Simulation summary

We ran r2SCAN+SOC on neutral V<sub>Ge</sub> in PtNi<sub>3</sub>GeSi<sub>3</sub> (R3, No. 146) (supercell size: 32 atoms) and found that its N(E) within ~0.4 eV of E<sub>F</sub> is 0.328 states/eV per atom.
We ran HSE on neutral V<sub>Te</sub> (site 4 of 5) in Pt<sub>5</sub>SSe<sub>4</sub>Te<sub>5</sub> (P3m1, No. 156) (supercell size: 45 atoms) and found that its N(E) within ~0.4 eV of E<sub>F</sub> is 0.259 states/eV per atom.
We ran r2SCAN+SOC on neutral Ba<sub>i</sub> in Ba<sub>5</sub>Ge<sub>2</sub>Bi (I4/mcm, No. 140) (supercell size: 32 atoms) and found that its N(E) within ~0.4 eV of E<sub>F</sub> is 0.643 states/eV per atom.
We ran r²SCAN on Ga<sub>Ni</sub> (site 5 of 5) in MnFe<sub>2</sub>Pt<sub>2</sub>Ni<sub>5</sub> (P4mm, No. 99) (x_Ga = 20%) and found that its N(E) within ~0.4 eV of E<sub>F</sub> is 0.786 states/eV per atom, its spin polarization around the Fermi energy is -56.98 %, its total spin moment per cell is 12.36 μB and its maximum spin magnetic moment on a single atom is 3.202 μB.
We ran GGA-PBEsol on Fe<sub>5</sub>RhPt<sub>2</sub> (I4/mmm, No. 139) and found that its N(E) within ~0.4 eV of E<sub>F</sub> is 1.182 states/eV per atom, its spin polarization around the Fermi energy is -16.43 % and its maximum spin magnetic moment on a single atom is 2.770 μB.
When TiCo (Pm-3m, No. 221) is calculated with r2SCAN-L, the N(E) within ~0.4 eV of E<sub>F</sub> is 0.789 states/eV per atom, the spin polarization around the Fermi energy is 51.19 % and the maximum spin magnetic moment on a single atom is 1.046 μB.
When La<sub>4</sub>RhPtTe<sub>2</sub> (P2/m, No. 10) is calculated with optB88-vdW, the N(E) within ~0.4 eV of E<sub>F</sub> is 0.597 states/eV per atom.
When TiTaNb<sub>2</sub>N<sub>4</sub> (P4mm, No. 99) is calculated with GGA-PBEsol, the N(E) within ~0.4 eV of E<sub>F</sub> is 0.430 states/eV per atom.
We ran GGA-PBEsol on tantalum disulphide (R-3m, No. 166) and found that its N(E) within ~0.4 eV of E<sub>F</sub> is 0.464 states/eV per atom.
We ran r2SCAN+SOC on Bi incorporated on the Al sublattice in beta1-Cu3Al (x_Bi = 12.5%) and found that its N(E) within ~0.4 eV of E<sub>F</sub> is 0.269 states/eV per atom.
When Pb<sub>Ti</sub> in Ti<sub>2</sub>GaN MAX phase (x_Pb = 25%) is calculated with HSE, the N(E) within ~0.4 eV of E<sub>F</sub> is 0.363 states/eV per atom.
We ran SOGGA11 on AgCl<sub>4</sub> (C2/m, No. 12) and found that its N(E) within ~0.4 eV of E<sub>F</sub> is 0.450 states/eV per atom.
When AgCuSnTe<sub>3</sub> (P2<sub>1</sub>/m, No. 11) is calculated with r²SCAN, the N(E) within ~0.4 eV of E<sub>F</sub> is 0.473 states/eV per atom.
When Sn<sub>2</sub>Si<sub>5</sub>C<sub>6</sub>Ge (R3m, No. 160) is calculated with r2SCAN+SOC, the N(E) within ~0.4 eV of E<sub>F</sub> is 0.084 states/eV per atom.
When Ga substituting for Au in LaAu2ZnAl2 (C2/m) (1 in 8) is calculated with GAM, the N(E) within ~0.4 eV of E<sub>F</sub> is 0.484 states/eV per atom.
We ran GGA-PBEsol on Hf<sub>Ti</sub> in ε-dititanium nitride (P4<sub>2</sub>/mnm, No. 136) (x_Hf = 25%) and found that its N(E) within ~0.4 eV of E<sub>F</sub> is 0.499 states/eV per atom.
We ran GGA-PBEsol on neutral V<sub>Au</sub> (site 1 of 3) in PtAu<sub>3</sub> (Pmm2, No. 25) (supercell size: 32 atoms) and found that its N(E) within ~0.4 eV of E<sub>F</sub> is 0.459 states/eV per atom.
When Co<sub>Ni</sub> in Pt<sub>2</sub>Ni<sub>2</sub>GeSi (P4mm, No. 99) (sublattice concentration 1/8) is calculated with OFR2, the N(E) within ~0.4 eV of E<sub>F</sub> is 0.238 states/eV per atom.
We ran r²SCAN on elemental lithium (Im-3m, No. 229) and found that its N(E) within ~0.4 eV of E<sub>F</sub> is 0.435 states/eV per atom.
When MnCuZn2 (Pmmm) is calculated with GGA-PBEsol (remark: doubtful: the cells may differ in a second way, such as a distortion that only some of them made, so their differences needn't come from the stated change), the N(E) within ~0.4 eV of E<sub>F</sub> is 0.505 states/eV per atom, the spin polarization around the Fermi energy is -22.77 % and the maximum spin magnetic moment on a single atom is 2.660 μB.
We ran HISS on HfTi<sub>4</sub>Mo<sub>3</sub>Si<sub>8</sub> (Pmm2, No. 25) and found that its N(E) within ~0.4 eV of E<sub>F</sub> is 0.339 states/eV per atom.
When neutral V<sub>Cu</sub> (5-fold site) in Ca<sub>2</sub>Cu<sub>3</sub>ZnGe<sub>4</sub> (P-4m2, No. 115) (supercell size: 30 atoms) is calculated with HSE, the N(E) within ~0.4 eV of E<sub>F</sub> is 0.285 states/eV per atom.
When copper indium ditelluride (R3m, No. 160) is calculated with rev-vdW-DF2, the N(E) within ~0.4 eV of E<sub>F</sub> is 0.179 states/eV per atom.
We ran GGA-PBEsol on Si<sub>Ga</sub> in Hf<sub>2</sub>GaC (R3m, No. 160) (sublattice concentration 1/7) and found that its N(E) within ~0.4 eV of E<sub>F</sub> is 0.339 states/eV per atom.